First-principles data

ZrTi2Se6, neutral Ti vacancy in a sheet, 27-atom cell | AM05 | calculated largest spacing between adjacent energy levels near the Fermi level 0.603 eV | calculated ε(lowest unoccupied) − ε(highest occupied) 0.603 eV
(11$\bar{2}$0) Ta$_2$CN surface [#187], 5.9-Å-thick slab | optB88-vdW (remark: doubtful: it includes the strain energy of another functional's geometry) | surface energy γ 3.1 J/m^2
scandium silver telluride (ScAgTe$_2$) [#164], (10$\bar{1}$0)-oriented surface, 10.8-Å-thick slab | hybrid DFT (HSE06) | surface energy γ 0.4 J/m^2
CoNi2Zn [R-3m], (10-10) surface, 5.1 Å film | DFT (PBEsol) | surface energy γ 2.2 J/m^2
IrCo [I41/amd], neutral Co vacancy, 36-atom cell | DFT (PBEsol) | mean radial displacement of the defect's first coordination shell (positive outward) -0.018 Å | maximum change in position of a host atom 0.029 Å
yttrium iridium silicide (YIrSi) [#62], (010)-oriented surface, 6.3-Å-thick slab | HSEsol | electronic density of states near the Fermi level (within about 0.2 eV) 0.427 states/eV per atom
SrPtSb [P-6m2], neutral H interstitial, 24-atom cell | optPBE-vdW | electronic density of states near the Fermi level (within about 0.4 eV) 0.509 states/eV per atom
W-Pt-Zn compound WPt$_6$Zn [#123] | AM05 | electronic density of states near the Fermi level (within about 0.4 eV) 0.575 states/eV per atom
Sc3As2S [P-3m1], (10-10) surface, 9.8 Å film | DFT (r2SCAN) | surface energy γ 1.9 J/m^2
barium vanadium oxide (Ba$_2$VO$_4$) [#14], chlorine dopant on an oxygen site (site 3 of 4), sublattice concentration 1/16 | r2SCAN+rVV10 | calculated largest spacing between adjacent energy levels near the Fermi level 2.644 eV | calculated ε(lowest unoccupied) − ε(highest occupied) 0.632 eV
tantalum vanadium tungsten silicide (TaVWSi$_6$) [#42], (010)-oriented surface, 7.9-Å-thick slab | hybrid DFT (HSE06) | electronic density of states near the Fermi level (within about 0.2 eV) 0.440 states/eV per atom
(11$\bar{2}$0) Y$_2$CF$_2$ surface [#164], 5.4-Å-thick slab | r2SCAN+D3(BJ) | ionisation energy 2.9 eV
(110) ordered Sr$_{0.5}$Ca$_{0.5}$O surface [#123], 7.4-Å-thick slab | DFT-LDA | electron affinity χ 0.4 eV
ordered CdS$_{0.75}$Te$_{0.25}$ [#8] | evGW0@r2SCAN | median photon energy of the optical transitions 6.048 eV
(100) YRh$_2$B$_2$C surface [#139], 7.5-Å-thick slab | DFT-LDA | WF 4.7 eV
YMnCrSi2 [I-4m2] | HSE03 | electronic density of states near the Fermi level (within about 0.4 eV) 0.304 states/eV per atom | spin polarization near the Fermi level 22.65 % | largest atomic spin magnetic moment 4.012 μ_B
BaAl2Si2 [I4/mmm], neutral Al vacancy, 25-atom cell, from the pure elements | OFR2 (remark: doubtful: it includes the strain energy of another functional's geometry) | E$_{form}$ 1.2 eV
InGa$_6$P$_4$As$_3$ [#8], neutral arsenic-site vacancy (site 3 of 3), cell size N$_{atoms}$ = 42 | DFT (r2SCAN) | mean radial displacement of the defect's first coordination shell (positive outward) -0.234 Å | maximum change in position of a host atom 0.308 Å
barium gold silicide (Ba$_2$AuSi) [#160] | PET-MAD-S 1.6 (machine-learned potential) | enthalpy of formation -0.6 eV atom⁻¹
lanthanum tin oxide (La$_5$Sn$_3$O) [#193], silicon dopant on a tin site, sublattice concentration 1/12 | DFT (r2SCAN) (remark: doubtful: it includes the strain energy of another functional's geometry) | substitution energy 0.6 eV
La-Y-Ni compound La$_2$YNi [#62], (001)-oriented surface, 9.4-Å-thick slab | hybrid DFT (HSE06) | calculated energy gap 0.0 eV
Al$_6$NP$_4$As [#6], tellurium dopant on a phosphorus site (site 4 of 4), sublattice concentration 1/8 | hybrid DFT (HSE06) | calculated largest spacing between adjacent energy levels near the Fermi level 0.513 eV | calculated ε(lowest unoccupied) − ε(highest occupied) 0.000 eV
InAl$_3$As$_2$Sb$_2$ [#160], neutral antimony on the indium site, cell size N$_{atoms}$ = 32 | DFT (r2SCAN) | mean radial displacement of the defect's first coordination shell (positive outward) 0.135 Å | maximum change in position of a host atom 0.223 Å
cobalt nickel silicide (CoNiSi$_2$) [#4], (100)-oriented surface, 8.8-Å-thick slab | DFT-LDA (remark: doubtful: it includes the strain energy of another functional's geometry) | surface energy γ 2.7 J/m^2